First-principles data

Q: What does r²SCAN give for WRhPtPd (P4mm)?
A: The formation energy is -0.20 eV/atom.

Q: What does r2SCAN+D3(BJ) give for C₂₂H₂₄O₄ (P1̄)?
A: The formation energy is -0.19 eV/atom.

Q: What does LDA give for TaWPtS6 (Cm) (remark: doubtful: it includes the strain energy of another functional's geometry)?
A: The formation energy is -0.87 eV/atom.

Q: What does GGA-PBEsol give for ordered CdSn₀.₅Ge₀.₅PBi (C2)?
A: The formation energy is 0.08 eV/atom.

Task: estimate the RPA@r2SCAN result for Sc3PtAu2 (P4/mmm).
Answer: formation energy -0.95 eV/atom

Q: What does RPA@r2SCAN give for NbWPtCu (Pmm2)?
A: The formation energy is -0.11 eV/atom.

Task: estimate the RPA@r2SCAN result for PbLaPSe (R3m).
Answer: formation energy -1.21 eV/atom

Q: What does GGA-PBEsol give for La₂Ni₄P₃ (I4̄m2)?
A: The formation energy is -1.01 eV/atom.

Task: estimate the GGA-PBEsol result for ordered Mg₀.₅Zn₀.₅PbTe₂ (R3m).
Answer: formation energy -0.33 eV/atom

Q: What does PET-MAD-S 1.6+D3(BJ) (machine-learned potential) give for ordered Cd₀.₂Hg₀.₈Se (I4̄)?
A: The formation energy is -0.34 eV/atom.

Task: estimate the MS0 result for InGa₄AlSb₆ (Pmm2).
Answer: formation energy -0.15 eV/atom

Task: estimate the GGA-PBEsol result for RhPt6Ag3 (P3m1).
Answer: formation energy 0.03 eV/atom

Task: estimate the vdW-DF result for CrCo2 (Pnma) (remark: doubtful: it includes the strain energy of another functional's geometry).
Answer: formation energy 0.09 eV/atom

Task: estimate the r²SCAN result for Y₆FeBi₂ (P6̄2m).
Answer: formation energy -0.53 eV/atom

Q: What does PET-MAD-S 1.6 (machine-learned potential) give for ordered PbSn₀.₅Si₀.₅As₂ (I4̄2m)?
A: The formation energy is 0.12 eV/atom.

Q: What does GGA-PBEsol give for HfZr₂PtAu₂Al₃ (Amm2)?
A: The formation energy is -0.83 eV/atom.